Computed values

gas-phase dissociative ionization e⁻ + Si(tBu)F3 → SiF3 + tBu⁺ + 2 e⁻ by ωB97M-V//ωB97X-D3(BJ) (remark: not checked against measurements) -> thermodynamic threshold energy at 0 K 10.60 eV
diamond cubic Si, S at a substitutional site paired with B at a substitutional site, charge 0, spin 1/2, about C3v symmetry, nucleus: Si with 1 S at 2.33 Å and 3 Si at 2.34 to 2.37 Å, 4.37 Å from the atom with the most spin, mean of 3 alike by HSE (remark: probably depends on the cell's size; the isotropic part lacks core polarization) -> isotropic ²⁹Si hyperfine parameter A<sub>iso</sub> -3.77 MHz, ²⁹Si dipolar hyperfine coupling T (A∥ = a<sub>iso</sub> + 2T) -3.97 MHz
bulk solid SnF<sub>4</sub> in I4/mmm, etch reaction SnF4(s) + HI(g) → SnF3I(g) + HF(g) by ωB97M-V//r2SCAN+rVV10 (remark: only r2SCAN+rVV10 has a lab check's verdict) -> overall ΔE per removed atom 1.20 eV
HF-induced splitting of Si(CH<sub>3</sub>)(NH<sub>2</sub>)<sub>2</sub>-NHSiH<sub>3</sub> (SiCN model cluster) at its Si–N bond under aqueous conditions, 3 additional explicit water molecules, 1 M etchant, associative mechanism by ωB97M-V/C-PCM//B3LYP-D4 (remark: this method missed its lab check; probably overstates the barrier, as another protonated group would leave first; ωB97M-V's Si-N barriers are far below those from measured etch rates) -> activation free energy at 25 °C (largest rise from the reactants or any earlier minimum, on or off the pathway) 71.6 kJ mol⁻¹, base-10 logarithm of the per-bond Eyring rate in s⁻¹ at 25 °C and an etchant concentration of 1 mol L⁻¹ 0.2
Si<sub>3</sub>N<sub>4</sub>, recoiling Si atom, β-Si<sub>3</sub>N<sub>4</sub> phase, one run, 39.1 eV primary knock-on atom with 4 bonds to N, 182 atoms, T = 0 K, initial velocity tilted ~3° from [11-20] and at 25° to one of its bond vectors, aimed 0.7 Å off the N atom 1.6 Å ahead by HSE06 on r2SCAN geometries (remark: not checked against measurements) -> stored defect energy after relaxation 10.04 eV
(0001)-oriented α-Al<sub>2</sub>O<sub>3</sub> with a hydroxylated surface (15.3 bridging OH sites/nm²), band of the bend of OH bonded to Hf (mixed with the bend of OH bonded to two Al; one mode per cell) at the reacting site after the step O-HfCl3* + H2O → O-HfCl2(OH)* + HCl (earlier: HfCl4 binds at O-H and loses Cl as HCl), computational cell 1.4 nm² in area by rev-vdW-DF2 (remark: such values missed their lab check in r2SCAN+rVV10; the product may have lower forms; less sure, as it couples to atoms that were held) -> wave number (harmonic) 487 1/cm
an adlayer of MeCp on Sc/Si-terminated ScSi(010) (axes c < a < b), 1.16 nm² cell by RPBE//rev-vdW-DF2 (remark: not checked against measurements) -> ΔE<sub>f</sub> per adsorbate at 0.9 nm^-2 vs. CH<sub>4</sub>(g) and H<sub>2</sub>(g), mean 6.03 eV, ΔE<sub>f</sub> per adsorbate at 1.7 nm^-2 vs. CH<sub>4</sub>(g) and H<sub>2</sub>(g), mean 6.09 eV, ΔE<sub>f</sub> per adsorbate at 2.6 nm^-2 vs. CH<sub>4</sub>(g) and H<sub>2</sub>(g), mean 6.52 eV, ΔE<sub>f</sub> per adsorbate at 3.4 nm^-2 vs. CH<sub>4</sub>(g) and H<sub>2</sub>(g), mean 6.98 eV, ΔE<sub>f</sub> per adsorbate at 4.3 nm^-2 vs. CH<sub>4</sub>(g) and H<sub>2</sub>(g), mean 7.34 eV
Cu2O(100) with 5.6 bridging OH per nm² (a model of copper's native oxide), reaction HfCl4 → HfCl3* + Cl* at a full inhibitor layer of aniline (bound by aniline + OH* → C6H6N* + H2O; 4.2 per nm²), less one molecule per cell,, 1.43 nm² cell by r2SCAN+rVV10 (remark: not checked against measurements; a lower path may exist; the top may be a constrained point on the way into the layer) -> E<sub>TS</sub> − E(separated reactants) -0.65 eV, TS energy on the inhibited surface relative to that on the uninhibited surface, each at its best site 0.59 eV